r2SCAN+U predicts that VInNa2F6 (P1) has a ΔEf of -2.82 eV atom⁻¹.
r²SCAN predicts that Ca5MgZn2 (I4/mcm) has an average Bader charge of Ca of 1.21 e, an average Bader charge of Mg of -2.42 e and an average Bader charge of Zn of -1.83 e.
r²SCAN predicts that TaNbGaC (P-6m2) has a DOS(EF) (with SOC) of 0.41 per eV per atom.
r2SCAN+rVV10 predicts that C10H7ClN4O7 (P-1) has a NN H–O separation of 1.01 Å, a NN H–N separation of 1.04 Å, a NN C–H separation of 1.08 Å, a NN O–N separation of 1.22 Å, a NN C–O separation of 1.23 Å and a NN C–N separation of 1.30 Å.
r²SCAN gives Ga4Pt2Ca3 (C2/m) a real dielectric function ε1(633 nm) of -4.8 and an absorptive part ε2 of the complex permittivity for 633 nm light of 14.
r2SCAN+rVV10 gives Ag2BaSe2 (I4/mmm) a NN Ag–Se separation of 2.76 Å and a NN Ba–Se separation of 3.41 Å.
r²SCAN gives Ca2TeF2 (I4/mmm) an electron eff. mass (ab plane) of 0.77 mₑ.
r²SCAN gives tin-119 Mössbauer spectra of SnHf2B (R-3m) a Sn isomer shift δ (vs. CaSnO3 or SnO2) of 2.08 mm/s, a Sn quadrupole splitting of 2.76 mm/s, an electric field gradient Vzz at Sn of -33.3 ×10²¹ V/m² and a (Vxx − Vyy)/Vzz at the Sn site of 0.00.
r²SCAN gives NbV5Mo2 (I4/mmm) a N_4d(EF) of Nb in states/(eV·Nb atom) of 0.61, a N_3d(EF) of V in states/(eV·V atom) of 1.05 and a N_4d(EF) of Mo in states/(eV·Mo atom) of 0.50.
r2SCAN+rVV10 gives CaSrS2 (P4/mmm) an elastic modulus c11 of 108 GPa, an elastic modulus c12 of 46.4 GPa, an elastic modulus c13 of 20.4 GPa, an elastic modulus c33 of 134 GPa, an elastic modulus c44 of 30.9 GPa and an elastic modulus c66 of 56.5 GPa.
r²SCAN predicts that Hf3TiZn2 (P4mm) has a N_5d(EF) of Hf in states/(eV·Hf atom) of 0.76, a N_3d(EF) of Ti in states/(eV·Ti atom) of 1.17 and a N_3d(EF) of Zn in states/(eV·Zn atom) of 0.016.
r²SCAN predicts that Zn2Ni3P (R-3m) has an Im ε_inter at ħω = 0.5 eV of 31, an Im ε_inter at ħω = 0.75 eV of 30, an Im ε_inter at ħω = 1 eV of 31, an Im ε_inter at ħω = 1.25 eV of 34, an Im ε_inter at ħω = 1.5 eV of 30 and an Im ε_inter at ħω = 2 eV of 18.
r²SCAN predicts that BaZn2(BO3)2 (P212121) has a me* (DOS) of 0.48 mₑ, a CB effective density of states at 300 K of 8.3e+18 cm^-3, an energy separation between the two lowest conduction bands of 0.84 eV, a hole eff. mass of 18 mₑ, a density of states effective mass of holes of 20 mₑ and a 300 K effective density of valence-band states NV of 2.2e+21 cm^-3.
r²SCAN predicts that Ir2TiHfY (I-4m2) has an average Bader charge of Y of 1.77 e, an average Bader charge of Hf of 1.44 e, an average Bader charge of Ti of 1.35 e and an average Bader charge of Ir of -2.28 e.
HSE predicts that SrPbCdO2Br2 (Cm) has a calculated energy band gap of 3.85 eV.
r²SCAN predicts that KBi2SbO6 (R3) has an electron eff. mass (ab plane) of 1.0 mₑ and an electron effective mass along the c axis of 3.0 mₑ.
r2SCAN+U+rVV10 predicts that SnMnCs2Br6 (Fm-3m) has a hull distance of 17 meV atom⁻¹, a mass density of 4.41 g/cm³ and an E_form (SOC) of -1.477 eV atom⁻¹.
r2SCAN shifted to the HSE06 gap + spin-orbit coupling predicts that SrPbGeO4 (P212121) has a refractive index at 589 nm for light polarized along a of 2.04, an index of refraction along b at a wavelength of 589 nm of 2.04 and a refractive index at 589 nm for light polarized along c of 2.06.
r2SCAN+U predicts that Co2MgPbF8 (P2/m) has a ΔEf of -2.71 eV atom⁻¹.
r²SCAN predicts that Pt2CeCaAs2 (P-3m1) has a site-resolved magnetic moment (Ce) of 0.86 Bohr magnetons.
r²SCAN gives Sc2CrHfS6 (R3) an average Bader volume of Sc of 10.2 Å³, an average Bader volume of Cr of 11.3 Å³, an average Bader volume of Hf of 12.4 Å³ and an average Bader volume of S of 26.9 Å³.
r2SCAN+rVV10 gives TiSmCsS4 (P21/m) an average Bader charge of Cs of 0.84 e, an average Bader charge of Sm of 1.96 e, an average Bader charge of Ti of 1.77 e and an average Bader charge of S of -1.14 e.
r2SCAN+U predicts that ZnCoF4 (P21/c) has a bulk modulus divided by modulus of rigidity of 3.19, a longitudinal wave velocity of 5.88 km s⁻¹, a shear-wave speed cs of 2.76 km s⁻¹, a vm of 3.11 km s⁻¹, a TD of 409 K and a κph,min of 1.2 W/(m K).
r²SCAN gives Sr2Ge2Si (C2/m) a perceptual lightness L* of 69, a CIELAB red-green coordinate a* of 1, a CIELAB b* (+ yellow, − blue) of -3 and a CIELAB chroma of 3.